compound  functional  Al-S distance (new bond in the first product) [Å]  Al-S Mayer bond order (new bond in the first product)  Hirshfeld charge on the Al in the first product [e]  H-O distance (new bond in the second product) [Å]  H-O Mayer bond order (new bond in the second product)
the gas-phase protolysis Al(CH3CH(CH3)O)(CH3)2 + CH3SH → Al(CH3S)(CH3)2 + CH3CH(CH3)OH  ωB97X-D3(BJ)  2.18  1.20  0.52  0.96  0.98